Simulation summary

We ran LAK on r2SCAN geometries on an O atom (bonded to 2 In and 1 Ga; 3.36 Å from the defect) at an O vacancy holding two H (charge 0; as two H on metals; the missing O was bonded to 2 In and 2 Zn; nearest metals In at 2.0 Å, Zn at 2.2 Å, In at 2.3 Å, Zn at 2.5 Å and Zn at 3.5 Å) in InGaZnO4 in a low-density amorphous state at 5.53 g/cm³ (remark: such values missed their lab check; a learned potential made the glass) and found that its ¹⁷O quadrupolar coupling constant C_Q is 3.60 MHz. We ran LAK on r2SCAN geometries on an O atom (neighbours Ga at 1.88 Å (which has 4 O), Zn at 2.03 Å (3 O), Zn at 2.06 Å (4 O), Zn at 2.34 Å (5 O); 2.49 Å from the defect) at an O vacancy holding one H (charge +1; as H on metal; the missing O was bonded to 1 Ga and 3 Zn; nearest metals Zn at 1.7 Å, Zn at 1.9 Å, Zn at 2.2 Å, Ga at 2.9 Å and Zn at 2.9 Å) in amorphous oxide with a metal composition of In:Ga:Zn = 1:3:6 (remark: such values missed their lab check; a learned potential made the glass) and found that its ¹⁷O quadrupolar coupling constant C_Q is -4.19 MHz and its EFG asymmetry parameter η is 0.71. We ran HSE06 on r2SCAN geometries on an O atom (bonded to 2 In and 1 Zn; to 3 In and 1 Zn without the defect; 2.29 Å from the defect) at an O vacancy (charge +2; the missing O was bonded to 2 In and 1 Zn; nearest metals Zn at 2.0 Å, In at 2.4 Å, In at 2.5 Å, In at 3.4 Å and In at 3.5 Å) in amorphous oxide with a metal composition of In:Ga:Zn = 5:1:3 (remark: such values missed their lab check; a learned potential made the glass) and found that its ¹⁷O quadrupolar coupling constant C_Q is -4.17 MHz. We ran HSE06 on r2SCAN geometries on an O atom (bonded to 1 In and 3 Zn; 3.89 Å from the defect) at an O vacancy (charge 0; the missing O was bonded to 1 In and 3 Zn; nearest metals Zn at 1.7 Å, In at 1.9 Å, Zn at 1.9 Å, Zn at 2.2 Å and Zn at 3.0 Å) in amorphous indium zinc oxide with an atomic In:Zn ratio of 1:3 (remark: such values missed their lab check; a learned potential made the glass; it may ionize in a larger cell) and found that its ¹⁷O quadrupolar coupling constant C_Q is 2.73 MHz. We ran HSE06 on r2SCAN geometries on an O atom (bonded to 2 In and 2 Zn; to 3 In and 2 Zn without the defect; 3.13 Å from the defect) at interstitial H (charge -1; as a hydroxyl; nearest metals Ga at 2.3 Å, Zn at 2.5 Å, Ga at 2.6 Å, In at 2.8 Å and In at 2.8 Å) in amorphous oxide with a metal composition of In:Ga:Zn = 3:2:1 (remark: such values missed their lab check; a learned potential made the glass; metals trap two of the electrons, and in HSE06 such forms are almost never as stable as charge +1; includes a lasting rearrangement of the glass) and found that its ¹⁷O quadrupolar coupling constant C_Q is 2.20 MHz. We ran r2SCAN with semicore states on an O atom (bonded to 2 In and 2 Ga at 1.92 to 2.28 Å) in amorphous oxide with a metal composition of In:Ga:Zn = 2:2:1 (defect-free quenched configuration #4) (remark: such values missed their lab check; a learned potential made the glass; the sign means little, as η is near 1) and found that its ¹⁷O quadrupolar coupling constant C_Q is 2.40 MHz. We ran LAK on r2SCAN geometries on an O atom (neighbours Ga at 1.86 Å (which has 4 O), Ga at 1.92 Å (4 O), Ga at 1.95 Å (3 O); 2.98 Å from the defect) at an O vacancy (charge 0; the missing O was bonded to 2 Ga and 1 Zn; nearest metals Ga at 1.6 Å, Ga at 1.7 Å, Zn at 1.8 Å, Ga at 3.7 Å and Zn at 3.9 Å) in amorphous oxide with a metal composition of In:Ga:Zn = 1:3:2 (remark: such values missed their lab check; a learned potential made the glass) and found that its ¹⁷O quadrupolar coupling constant C_Q is 5.42 MHz and its EFG asymmetry parameter η is 0.22. When an O atom (bonded to 1 Ga and 3 Zn; 3.42 Å from the defect) at an O vacancy holding one H (charge +1; as H on metal; the missing O was bonded to 1 Ga and 2 Zn; nearest metals Ga at 1.7 Å, Zn at 1.9 Å, Zn at 2.9 Å, Ga at 3.4 Å and Zn at 3.4 Å) in amorphous oxide with a metal composition of In:Ga:Zn = 1:1:4 is calculated with HSE06 on r2SCAN geometries (remark: such values missed their lab check; a learned potential made the glass), the ¹⁷O quadrupolar coupling constant C_Q is 3.69 MHz. We ran r²SCAN on an O atom (bonded to 4 In; 3.56 Å from the defect) at interstitial H (charge +1; as a hydroxyl; nearest metals In at 2.6 Å, In at 2.7 Å, In at 2.8 Å, Ga at 2.9 Å and In at 3.5 Å) in amorphous indium gallium oxide with an atomic In:Ga ratio of 3:1 (remark: such values missed their lab check; a learned potential made the glass) and found that its ¹⁷O quadrupolar coupling constant C_Q is 2.88 MHz and its EFG asymmetry parameter η is 0.40. When an O atom (bonded to 1 In, 1 Ga and 1 Zn at 1.94 to 2.16 Å) in amorphous oxide with a metal composition of In:Ga:Zn = 3:1:2 (defect-free quenched configuration #2) is calculated with r2SCAN with semicore states (remark: such values missed their lab check; a learned potential made the glass), the ¹⁷O quadrupolar coupling constant C_Q is -4.05 MHz. When an O atom (bonded to 3 Ga; 3.10 Å from the defect) at interstitial H (charge +1; as a hydroxyl; nearest metals Ga at 2.5 Å, Ga at 2.6 Å, In at 2.7 Å, Ga at 2.7 Å and In at 2.9 Å) in amorphous indium gallium oxide with an atomic In:Ga ratio of 1:2 is calculated with LAK on r2SCAN geometries (remark: such values missed their lab check; a learned potential made the glass; includes a lasting rearrangement of the glass), the ¹⁷O quadrupolar coupling constant C_Q is 5.39 MHz. We ran r²SCAN on an O atom (bonded to 2 In and 1 Zn; 2.68 Å from the defect) at interstitial H (charge +1; as a hydroxyl; nearest metals Zn at 2.2 Å, Zn at 2.5 Å, Zn at 2.5 Å, In at 2.7 Å and Zn at 3.1 Å) in amorphous oxide with a metal composition of In:Ga:Zn = 1:1:2 (remark: such values missed their lab check; a learned potential made the glass) and found that its ¹⁷O quadrupolar coupling constant C_Q is 4.85 MHz and its EFG asymmetry parameter η is 0.45. We ran LAK on r2SCAN geometries on an O atom (bonded to 4 In; 2.61 Å from the defect) at interstitial H (charge -1; as H on metal; nearest metals Zn at 1.8 Å, In at 1.9 Å, Zn at 3.0 Å, Zn at 3.1 Å and In at 3.2 Å) in amorphous oxide with a metal composition of In:Ga:Zn = 4:2:3 (remark: such values missed their lab check; a learned potential made the glass; usually not the lowest form at this charge) and found that its ¹⁷O quadrupolar coupling constant C_Q is 2.97 MHz. When an O atom (bonded to 1 In and 2 Ga; 3.34 Å from the defect) at an O vacancy holding two H (charge +2; as one H on metal and a hydroxyl; the missing O was bonded to 2 In and 1 Ga; nearest metals Ga at 1.9 Å, In at 2.3 Å, In at 2.3 Å, Ga at 3.6 Å and In at 3.7 Å) in amorphous indium gallium oxide with an atomic In:Ga ratio of 1:1 is calculated with r²SCAN (remark: such values missed their lab check; a learned potential made the glass), the ¹⁷O quadrupolar coupling constant C_Q is 5.28 MHz and the EFG asymmetry parameter η is 0.29. We ran r²SCAN on an O atom (bonded to 1 In and 2 Ga; 2.82 Å from the defect) at interstitial H (charge +1; as a hydroxyl; nearest metals In at 2.7 Å, In at 2.8 Å, In at 2.9 Å, In at 2.9 Å and In at 3.0 Å) in amorphous oxide with a metal composition of In:Ga:Zn = 2:3:1 (remark: such values missed their lab check; a learned potential made the glass) and found that its ¹⁷O quadrupolar coupling constant C_Q is 5.33 MHz and its EFG asymmetry parameter η is 0.57. We ran r²SCAN on an O atom (bonded to 3 In; 3.37 Å from the defect) at an O vacancy (charge 0; the missing O was bonded to 4 In; nearest metals In at 1.7 Å, In at 2.3 Å, In at 2.6 Å, In at 2.7 Å and Ga at 3.4 Å) in amorphous oxide with a metal composition of In:Ga:Zn = 10:1:1 (remark: such values missed their lab check; a learned potential made the glass; it may ionize in a larger cell) and found that its ¹⁷O quadrupolar coupling constant C_Q is 4.79 MHz and its EFG asymmetry parameter η is 0.64. When an O atom (bonded to 2 Ga and 1 Zn at 1.85 to 1.98 Å) in amorphous Ga-Zn oxide (Ga:Zn = 2:1) (defect-free, quenched sample 1) is calculated with HSE06 on r2SCAN geometries (remark: such values missed their lab check; a learned potential made the glass), the ¹⁷O quadrupolar coupling constant C_Q is 4.31 MHz. We ran r²SCAN on an O atom (bonded to 4 In; 3.27 Å from the defect) at interstitial H (charge -1; as H on metal; nearest metals In at 1.8 Å, In at 2.1 Å, Zn at 2.2 Å, Zn at 2.8 Å and Ga at 3.0 Å) in amorphous oxide with a metal composition of In:Ga:Zn = 4:1:1 (remark: such values missed their lab check; a learned potential made the glass; the structure isn't a minimum in HSE06; usually not the lowest form at this charge) and found that its ¹⁷O quadrupolar coupling constant C_Q is -2.68 MHz and its EFG asymmetry parameter η is 0.36. We ran HSE06 on r2SCAN geometries on an O atom (bonded to 1 In, 1 Ga and 1 Zn; 2.92 Å from the defect) at an O vacancy (charge 0; the missing O was bonded to 3 In; nearest metals In at 1.7 Å, In at 2.0 Å, In at 2.6 Å, Zn at 3.3 Å and In at 3.6 Å) in amorphous oxide with a metal composition of In:Ga:Zn = 3:1:1 (remark: such values missed their lab check; a learned potential made the glass) and found that its ¹⁷O quadrupolar coupling constant C_Q is 3.52 MHz. When an O atom (bonded to 3 Ga; 2.81 Å from the defect) at an O vacancy holding one H (charge +1; as H on metal; the missing O was bonded to 3 Ga; nearest metals Ga at 1.7 Å, Ga at 1.8 Å, Ga at 2.4 Å, Ga at 3.0 Å and Ga at 3.1 Å) in amorphous form of Ga2O3 is calculated with LAK on r2SCAN geometries (remark: such values missed their lab check; a learned potential made the glass; includes a lasting rearrangement of the glass), the ¹⁷O quadrupolar coupling constant C_Q is 3.77 MHz. When an O atom (bonded to 1 Ga and 3 Zn at 1.86 to 1.99 Å) in amorphous Ga-Zn oxide (Ga:Zn = 1:2) (defect-free, quenched sample 1) is calculated with LAK on r2SCAN geometries (remark: such values missed their lab check; a learned potential made the glass; the sign means little, as η is near 1), the ¹⁷O quadrupolar coupling constant C_Q is -2.29 MHz. When an O atom (bonded to 2 In and 1 Ga at 1.86 to 2.40 Å) in amorphous oxide with a metal composition of In:Ga:Zn = 2:1:1 (defect-free quenched configuration #4) is calculated with LAK on r2SCAN geometries (remark: such values missed their lab check; a learned potential made the glass), the ¹⁷O quadrupolar coupling constant C_Q is 5.08 MHz. When an O atom (neighbours Zn at 1.90 Å (which has 3 O), Zn at 1.92 Å (4 O), Zn at 2.01 Å (4 O), Zn at 2.04 Å (4 O); 2.4 Å from the defect) at an O vacancy (charge +2; the missing O was bonded to 4 Zn; nearest metals Zn at 1.9 Å, Zn at 2.3 Å, Zn at 2.3 Å, Zn at 2.6 Å and Zn at 3.1 Å) in amorphous indium zinc oxide with an atomic In:Zn ratio of 1:5 is calculated with LAK on r2SCAN geometries (remark: such values missed their lab check; a learned potential made the glass), the ¹⁷O quadrupolar coupling constant C_Q is -1.96 MHz and the EFG asymmetry parameter η is 0.67.